[PBE] CSi3 (R3m, no. 160), (11-20) facet, 6.8-Å-thick slab (remark: doubtful: it includes the strain energy of another functional's geometry): surface energy = 0.90 J m⁻²